Simulation summary

formula  space group  functional  remark  result
barium niobium sulfide Ba2NbS4  I4/mmm  r²SCAN  -  maximum local magnetic moment 0.35 Bohr magnetons; magnetization 0.00 T; magnitude of the spin polarization at the Fermi level 0.00 %; energy change from FM to the most stable non-FM ordering -5 meV per magnetic atom
AuBe5-type HfNi5  -  r²SCAN  -  maximum local magnetic moment 0.64 Bohr magnetons; magnetization 0.24 T; magnitude of the spin polarization at the Fermi level 59 %; energy change from FM to the most stable non-FM ordering 51 meV per magnetic atom
La3Sb2O  Pnma  r2SCAN+rVV10  the magnetic order is undecided  maximum local magnetic moment 0.02 Bohr magnetons; magnetization 0.02 T; magnitude of the spin polarization at the Fermi level 2 %
GdO(NO3)  P-421m  HSE06  -  maximum local magnetic moment 6.87 Bohr magnetons; magnetization 0.00 T; energy change from FM to the most stable non-FM ordering -3 meV per magnetic atom